compound; symmetry; case; method; result; experiment
Cu1 In1 S2; R3m; (11-20) slab, film thickness 9.7 Å; LDA; E_vac − E_CBM 4.8 eV; Cu1 In1 S2 (chalcopyrite, I-42d): electron affinity = 4.04 eV
Ag1 Au1 Mn1; I4mm; -; SevenNet-l3i5 (machine-learned potential); min. optical phonon freq. at Γ (imag. as negative) 95.32 cm-1; -